Calculated properties

DFT (r2SCAN) run on Rh3GeB [P4/mbm] finished: E_form = -0.40 eV atom⁻¹
r2SCAN+rVV10 run on AcCs3Pu2S6 [C2/m] finished: E_form = -2.02 eV atom⁻¹
DFT (r2SCAN) run on Ga3In8Sn4 [P-4m2] finished: E_form = 0.10 eV atom⁻¹
DFT (r2SCAN) run on Cu2MgS4Sb [I-42m] finished: E_form = -0.55 eV atom⁻¹
DFT (r2SCAN) run on Cu5PdS4 [Pmmn] finished: E_form = -0.20 eV atom⁻¹
DFT (r2SCAN) run on AsNi6 [P4/mmm] finished: E_form = -0.03 eV atom⁻¹
DFT (r2SCAN) run on Na2Ba2SrAl4F20 [P21/c] finished: E_form = -3.91 eV atom⁻¹
DFT (r2SCAN) run on I3NaO8 [P-4] finished: E_form = -0.54 eV atom⁻¹
r2SCAN+rVV10 run on C8H18Cl4N2O4Pt [P2_1/c] finished: E_form = -0.53 eV atom⁻¹
DFT (r2SCAN) run on MgTiAu4 [P4/mmm] finished: E_form = -0.46 eV atom⁻¹
r2SCAN+U run on Br8Ce2Fr [P-1] finished: E_form = -1.99 eV atom⁻¹
DFT (r2SCAN) run on GePdY2 [Amm2] finished: E_form = -0.97 eV atom⁻¹
r2SCAN+rVV10 run on Br6MgRbY [P-31c] finished: E_form = -1.96 eV atom⁻¹
DFT (r2SCAN) run on AuCa3O [Pm-3m] finished: E_form = -1.60 eV atom⁻¹
DFT (r2SCAN) run on N2PU2 [P-3m1] finished: E_form = -1.60 eV atom⁻¹
r2SCAN+rVV10 run on lanthanum yttrium sulfide [P2_1/m] finished: E_form = -2.46 eV atom⁻¹